Calculated properties

formula; case; method; remark; result
α-cristobalite SiO2(101) with 4.9 F per nm², after replacing 3.7 O per nm² by 2 F each; reaction O(surface) + 2 HF(g) → 2 F(surface) + H2O(g), 1.63 nm² cell; r2SCAN+rVV10; not checked against measurements; "mean reaction energy (from zero up to this coverage) -0.85 eV; mean reaction energy (from 2.5 per nm² up to this coverage) -0.74 eV"
initially bare Cu(100), after adsorbing 15.8 H per nm²; reaction H(g) → H(surface), 1.01 nm² cell; RPBE//r2SCAN+rVV10; "r2SCAN+rVV10 missed its lab check; a rebuilt layer, which a real surface needn't reach"; mean reaction energy (from zero up to this coverage) -2.22 eV
rearranged form of bare C54-TiSi2(001), after adsorbing 5.1 H per nm²; reaction 1/2 H2(g) → H(surface), 1.57 nm² cell; r2SCAN+rVV10; not checked against measurements; "mean reaction energy (from zero up to this coverage) -0.21 eV; mean reaction energy (from 3.8 per nm² up to this coverage) -0.18 eV"
otherwise bare anatase TiO2(101) slab carrying 7.8 adsorbed HBr per nm²; reaction HBr(g) → HBr(surface, split or whole), 1.16 nm² cell; RPBE//r2SCAN+rVV10; "not checked against measurements; a rebuilt layer, which a real surface needn't reach"; "mean reaction energy (from zero up to this coverage) -0.27 eV; mean reaction energy (from 5.2 per nm² up to this coverage) 0.19 eV"
Si(100)-(2×1) passivated with one H per dimer atom, in which 3.4 H/nm² have been swapped for Cl; reaction H(surface) + HCl(g) → Cl(surface) + H2(g), 1.18 nm² cell; HSE06//r2SCAN+rVV10; r2SCAN+rVV10 missed its lab check on metals; "mean reaction energy (from zero up to this coverage) -0.64 eV; mean reaction energy (from 1.7 per nm² up to this coverage) -0.62 eV"
initially bare amorphous HfO2, after replacing 0.8 O per nm² by 2 F each; reaction O(surface) + 2 HF(g) → 2 F(surface) + H2O(g), 1.20 nm² cell; rev-vdW-DF2//r2SCAN+rVV10; "not checked against measurements; one patch of a glass that a learned potential made"; mean reaction energy (from zero up to this coverage) -2.78 eV
Al(111) + 14.5 F/nm² (adsorbed on the bare surface); reaction F(g) → F(surface), 0.83 nm² cell; rev-vdW-DF2//r2SCAN+rVV10; "r2SCAN+rVV10 missed its lab check; a rebuilt layer, which a real surface needn't reach"; mean reaction energy (from zero up to this coverage) -5.68 eV
Pd(111) + 5.1 H/nm² (adsorbed on the bare surface); reaction 1/2 H2(g) → H(surface), 0.79 nm² cell; RPBE//r2SCAN+rVV10; "r2SCAN+rVV10 missed its lab check; its electronic state is in doubt; r2SCAN+rVV10's magnetism here may be an artefact"; "mean reaction energy (from zero up to this coverage) -0.37 eV; mean reaction energy (from 3.8 per nm² up to this coverage) -0.39 eV"
restructured, hydroxylated h-La2O3(0001) surface bearing OH, after OH-to-Br exchange at 2.5 sites per nm²; reaction OH(surface) + 1/2 Br2(g) → Br(surface) + 1/2 O2(g) + 1/2 H2(g), 1.20 nm² cell; HSE06//r2SCAN+rVV10; "not checked against measurements; a rebuilt layer, which a real surface needn't reach"; mean reaction energy (from zero up to this coverage) 0.87 eV
AlN(10-10), with one F on each top Al and one H on each top N, after replacing 4.3 N per nm² by 3 F each; reaction N(surface) + 3/2 F2(g) → 3 F(surface) + 1/2 N2(g), 0.93 nm² cell; HSE06//r2SCAN+rVV10; "not checked against measurements; a rebuilt layer, which a real surface needn't reach"; mean reaction energy (from zero up to this coverage) -10.16 eV
initially bare Mo(100), after adsorbing 1.3 S per nm²; reaction H2S(g) → S(surface) + H2(g), 0.79 nm² cell; rev-vdW-DF2//r2SCAN+rVV10; "r2SCAN+rVV10 missed its lab check; a rebuilt layer, which a real surface needn't reach; r2SCAN+rVV10's magnetism here may be an artefact"; mean reaction energy (from zero up to this coverage) -3.43 eV
originally adsorbate-free Ge(100) with buckled dimer rows in p(2×2) order, with 12.5 F nm⁻² added by adsorption; reaction F(g) → F(surface), 1.28 nm² cell; rev-vdW-DF2//r2SCAN+rVV10; "r2SCAN+rVV10 missed its lab check on metals; a rebuilt layer, which a real surface needn't reach"; mean reaction energy (from zero up to this coverage) -4.50 eV
initially bare wurtzite ZnO(10-10) after substituting 2 Cl for each of 1.5 O per nm²; reaction O(surface) + Cl2(g) → 2 Cl(surface) + 1/2 O2(g), 1.34 nm² cell; r2SCAN+rVV10; not checked against measurements; mean reaction energy (from zero up to this coverage) -1.94 eV
initially bare Au(100), after adsorbing 8.9 Br per nm²; reaction HBr(g) → Br(surface) + 1/2 H2(g), 1.34 nm² cell; RPBE//r2SCAN+rVV10; "r2SCAN+rVV10 missed its lab check; a rebuilt layer, which a real surface needn't reach"; mean reaction energy (from zero up to this coverage) 0.01 eV
RuAl (110) surface, bare before adsorption, with 16.0 × 10¹⁴ Cl atoms/cm² adsorbed; reaction HCl(g) → Cl(surface) + 1/2 H2(g), 1.00 nm² cell; rev-vdW-DF2//r2SCAN+rVV10; "r2SCAN+rVV10 missed its lab check; a rebuilt layer, which a real surface needn't reach; r2SCAN+rVV10's magnetism here may be an artefact"; mean reaction energy (from zero up to this coverage) -0.87 eV
initially clean β-Si3N4(10-10) with 1.5 N/nm² replaced by F (3 F per N); reaction N(surface) + 3 HF(g) → 3 F(surface) + NH3(g), 1.32 nm² cell; r2SCAN+rVV10; "not checked against measurements; a rebuilt layer, which a real surface needn't reach"; "mean reaction energy (from zero up to this coverage) -7.94 eV; mean reaction energy (from 0.8 per nm² up to this coverage) -7.03 eV"
hydroxylated rutile SnO2(110), with 4.7 terminal OH and 4.7 bridging OH per nm², after replacing 9.3 OH per nm² by F; reaction OH(surface) + 1/2 F2(g) → F(surface) + 1/2 O2(g) + 1/2 H2(g), 1.29 nm² cell; HSE06//r2SCAN+rVV10; "not checked against measurements; sensitive to the slab's thickness"; mean reaction energy (from zero up to this coverage) -0.32 eV
initially bare TiN(100), after adsorbing 5.6 Br per nm²; reaction HBr(g) → Br(surface) + 1/2 H2(g), 0.71 nm² cell; rev-vdW-DF2//r2SCAN+rVV10; not checked against measurements; mean reaction energy (from zero up to this coverage) -1.54 eV
fluorinated monoclinic ZrO2(001), with 7.5 bridging F per nm², after adsorbing 0.9 HF per nm²; reaction HF(g) → HF(surface, split or whole), 1.07 nm² cell; HSE06//r2SCAN+rVV10; not checked against measurements; mean reaction energy (from zero up to this coverage) -1.27 eV
initially clean bixbyite Y2O3(111) after adsorption of 0.5 HCl/nm²; reaction HCl(g) → HCl(surface, split or whole), 1.94 nm² cell; r2SCAN+rVV10; not checked against measurements; mean reaction energy (from zero up to this coverage) -3.53 eV
Ru(0001) + 5.3 O/nm² (adsorbed on the bare surface); reaction H2O(g) → O(surface) + H2(g), 0.76 nm² cell; rev-vdW-DF2//r2SCAN+rVV10; r2SCAN+rVV10 missed its lab check; mean reaction energy (from zero up to this coverage) -0.55 eV
GaN(0001), with NH2 on three in four of the top Ga atoms and NH3 on the rest, after replacing 1.0 NH2 per nm² by F; reaction NH2(surface) + 1/2 F2(g) → F(surface) + 1/2 N2(g) + H2(g), 1.05 nm² cell; r2SCAN+rVV10; "not checked against measurements; the polar slab has an unscreened field"; mean reaction energy (from zero up to this coverage) -3.11 eV
initially bare InP(110), after adsorbing 16.3 F per nm²; reaction 1/2 F2(g) → F(surface), 1.47 nm² cell; r2SCAN+rVV10; "this method missed its lab check on metals; a rebuilt layer, which a real surface needn't reach"; "mean reaction energy (from zero up to this coverage) -3.50 eV; mean reaction energy (from 12.2 per nm² up to this coverage) -3.37 eV"
GaAs (110) surface, bare before adsorption, with 3.0 × 10¹⁴ Cl atoms/cm² adsorbed; reaction 1/2 Cl2(g) → Cl(surface), 1.35 nm² cell; RPBE//r2SCAN+rVV10; "r2SCAN+rVV10 missed its lab check on metals; a rebuilt layer, which a real surface needn't reach"; "mean reaction energy (from zero up to this coverage) -1.46 eV; mean reaction energy (from 1.5 per nm² up to this coverage) -1.64 eV"